DFT results

When the reaction OH* + BuPO3H2 → O2P(OH)Bu* + H2O (BuPO3H2 = butylphosphonic acid) on a-HfO2 with an OH site density of 6.7 sites/nm² (1.19 nm² slab cell, gas phase at 10 Pa) is calculated with transition-state theory on optB88-vdW//r2SCAN+rVV10 (remark: not checked against measurements; one patch of a glass that a learned potential made; with estimated vibrations), the Arrhenius activation energy for desorption of the gaseous product at 250 °C is 0.51 eV and the log10 k_des (k_des in s⁻¹) for the gaseous product at 250 °C is 12.1.
We ran HSE06 on r2SCAN geometries on a Ga atom (bonded to 4 O; 3.01 Å from the defect) at an O vacancy holding one H (charge +1; as H on metal; the missing O was bonded to 2 In and 1 Ga; nearest metals Ga at 1.9 Å, In at 2.2 Å, In at 2.4 Å, Ga at 3.0 Å and Ga at 3.4 Å) in amorphous In-Ga oxide (In:Ga = 1:2) (remark: such values missed their lab check; a learned potential made the glass) and found that its quadrupole interaction constant C_Q of the ⁷¹Ga nucleus is -12.4 MHz.
When the recoil ejection of F from the surface of α-quartz SiO2(0001) with 9.7 geminal silanols per nm², then modified (added HF: 0.7 per nm²) (kick along the outward normal to the F atom, which has 1 F-Si bond to the surface and lies 2.44 Å below the highest atom, 1.44 nm² cell at 0 K) is calculated with r²SCAN (remark: not checked against measurements), the single-point removal energy of neutral F with no geometry optimization is 7.09 eV.
We ran transition-state theory on HSE06-D3(BJ)//r2SCAN+rVV10 with a ωB97M-V cluster correction on the etch step (*Si)2(*SiCl)Si• + BCl3(g) → (*Si)2(*SiCl)SiCl + BCl2(g) (the dangling bond taking Cl from BCl3) on Si(100)-(2×1), with one Cl on each dimer atom (1.18 nm² cell) (remark: r2SCAN+rVV10 missed its lab check on barriers; semilocal DFT tends to lower or remove radicals' barriers; the products lie above the transition state) and found that its log10 of the rate in s⁻¹ at which a free site reacts over the barrier with the gas at 1 Torr, 25 °C is -14.2, its log10 of the rate in s⁻¹ at which a free site reacts over the barrier with the gas at 1 Torr, 250 °C is -7.0, its log10 of the rate in s⁻¹ at which a free site reacts over the barrier with the gas at 1 Torr, 600 °C is -3.0, its log10 of the unimolecular rate constant in s⁻¹ at 25 °C, adsorbed state to transition state is -8.6, its log10 of the unimolecular rate constant in s⁻¹ at 250 °C, adsorbed state to transition state is 0.6 and its log10 of the unimolecular rate constant in s⁻¹ at 600 °C, adsorbed state to transition state is 5.4.
We ran DD-PBE0 + transition-state theory with r2SCAN prefactors on oxygen vacancy (V_O) in low-density amorphous InGaZnO4 (ρ = 5.53 g/cm³) (remark: a learned potential made the glass; not checked against measurements) and found that its sample-to-sample spread (σ) of the diffusion activation energy Ea, q = +2, over 100–400 °C is 0.19 eV.
When the (301) symmetric tilt boundary with tilt axis [010] in C11b WSi2 is calculated with PBEsol + SOC + Landauer transport (remark: the same calculation in r2SCAN missed its lab check on pure metals' clean boundaries; may not be converged; sensitive to the cell, as the crystal has few channels), the area-specific resistance is 11.1 fΩ m², the mean electron reflectance is 60.2 % and the area-normalised Landauer conductance, G/A is 0.05408 ×10¹⁵ S/m².
When a Si dangling bond (backed by two N and one O) with B in place of the Si (charge 0; 1.6 Å into the amorphous Si4O5N2 from the interface; nearest its centre are B at 0.0 Å, O at 1.4 Å and N at 1.5 Å) in a stack of Si4O5N2/Si(001) interface is calculated with PBEsol on HSE06 geometries (remark: atoms' shifts narrowly missed their lab check; one small model of the interface), the defect-induced initial-state O 1s core-level shift for one atom 1.4 Å from the defect center is 0.37 eV, the defect-induced chemical shift of the nitrogen 1s binding energy (initial state, one atom, lower-valued of 2 environments at 1.5 Å from the defect centre) is -0.05 eV, the defect-induced N 1s BE shift without final-state effects (one atom 1.5 Å from the defect center, higher signed value of the 2 site types there) is 0.08 eV, the defect-induced chemical shift of the silicon 2p binding energy (initial state, one atom, lower-valued of 2 environments at 2.6 Å from the defect centre) is -0.02 eV, the defect-induced Si 2p BE shift without final-state effects (one atom 2.6 Å from the defect center, higher signed value of the 2 site types there) is 0.05 eV and the defect-induced initial-state N 1s core-level shift for one atom 2.7 Å from the defect center is 0.01 eV.
When the point defect F_C in 3C-silicon carbide in F-43m (ground-state configuration in each charge state) is calculated with DD-r2SCAN (remark: not checked against measurements), the ε(+1/+2) − Ev is 1.28 eV, the rate of change with pressure of ET − EV for the (+2/+1) level is -5 meV/GPa and the d[EC − ε(+2/+1)]/dP is 3 meV/GPa.
When the point defect Hf_Co in CaF2-type cobalt disilicide is calculated with GGA-PBEsol (remark: not checked against measurements), the formation energy change ΔE_form for a -1.5% hydrostatic change in cell volume is 285 meV, the formation energy change ΔE_form for a +1.5% hydrostatic change in cell volume is -280 meV, the strain-induced change in formation energy for the most favourable defect orientation, (001) biaxial strain of -2% is -13 meV, the strain-induced change in formation energy for the most favourable defect orientation, (001) biaxial strain of +2% is -893 meV, the change in defect formation energy at -1% strain under uniaxial stress along [100], most favorable orientation is -148 meV and the change in defect formation energy at +1% strain under uniaxial stress along [100], most favorable orientation is -138 meV.
We ran RPBE//rev-vdW-DF2 on CH3CH2I* dissociation to CH2CH2I* + H* at the (111) surface of iridium (remark: further bonds break past the saddle) and found that its activation energy (Ea) relative to the adsorbed reactant state is 0.29 eV and its Ea,app (from the gas-phase reactant) is 0.14 eV.
When gaseous CuC8H17N2, the monomer of Cu2(iPr-amd)2 (from the crystal with space group C2/c, 4 formula units per primitive cell) is calculated with rev-vdW-DF2, the net dipole moment is 0.64 D and the lowest harmonic vibrational frequency is 37 cm^-1.
When the etch step CH3F(g) → CH3 (on 1 O) + F (on 2 In) (CH3F breaking its C-F bond) on bare bixbyite In2O3(111) (1.78 nm² cell) is calculated with r2SCAN+rVV10 (remark: not checked against measurements), the energy of adsorption before reaction (negative = favourable) is -0.68 eV and the energy of the product state with respect to the non-interacting reactants is -2.20 eV.